Calculated properties

A (11$\bar{2}$0) slab of Mg$_{2}$AsCl (R3m) (10.9 Å thick) was studied in LDA, where its VBM depth below vacuum equals 4.73 eV.
Within LAK, neutral antisite S on the Te sublattice (STe) (site 1 of 3) in a sheet of BiSb$_{3}$S$_{3}$Te$_{3}$ (supercell of 20 atoms) (remark: doubtful) is found to have a VBM depth below vacuum of 5.78 eV.
Mn substituting for Sc in a sheet of ScBiSb2Se6 (1 in 4) was studied in r²SCAN (remark: doubtful), where its VBM depth below vacuum equals 6.02 eV.
A (11$\bar{2}$0) slab of SnCd$_{2}$Se$_{2}$Te (P3m1) (8.4 Å thick) was studied in GGA-PBE, where its VBM depth below vacuum equals 4.40 eV.
Within GGA-PBE, a (11$\bar{2}$0) slab of Al$_{2}$NP (R3m) (6.9 Å thick) is found to have a VBM depth below vacuum of 5.29 eV.
Within HSE, a sheet of Pb$_{4}$SeS$_{3}$ (remark: doubtful) is found to have a VBM depth below vacuum of 7.28 eV.
Within TPSS, a sheet of BiSbSe2Te (R-3m) (3 layers) is found to have a VBM depth below vacuum of 5.25 eV.
A (010) slab of Ge$_{2}$Sc$_{2}$SeTe$_{4}$ (Cm) (11.5 Å thick) was studied in WC, where its VBM depth below vacuum equals 4.90 eV.
Within PBE+D3(BJ), the (11-20) surface of MgZnSe2 (P3m1) (4.1 Å film) is found to have a VBM depth below vacuum of 6.26 eV.
Within GGA-PBE, a (001) slab of K$_{2}$MgH$_{2}$F$_{2}$ (I4/mmm) (19.9 Å thick) is found to have a VBM depth below vacuum of 4.28 eV.
Within GGA-PBEsol, a (110) slab of HfSnS$_{4}$ (Imma) (10.4 Å thick) is found to have a VBM depth below vacuum of 6.25 eV.
A sheet of Bi$_{5}$SbSeTe$_{8}$ was studied in r2SCAN+D4, where its VBM depth below vacuum equals 5.44 eV.
In the lab, CsBr (Pm-3m) shows an ionisation energy of 7.29 eV (photoelectric threshold). Within GGA-PBE, a (110) slab of CsCl-type caesium bromide (12.0 Å thick) is found to have a VBM depth below vacuum of 5.19 eV.
Within revTPSS, a sheet of BiSc$_{3}$Se$_{2}$S$_{4}$ (remark: doubtful) is found to have a VBM depth below vacuum of 6.74 eV.
A (0001) slab of ilmenite cadmium metastannate (20.0 Å thick) was studied in GGA-PBE, where its VBM depth below vacuum equals 6.36 eV.
Within SCAN, a (11$\bar{2}$0) slab of hexagonal-diamond germanium (P6$_{3}$/mmc) (4.0 Å slab, dangling bonds saturated with H) is found to have a VBM depth below vacuum of 5.56 eV.